Simulation summary

According to r²SCAN+U+rVV10, Mn3WO6 [R-3] has a theoretical least direct gap of 2.11 eV.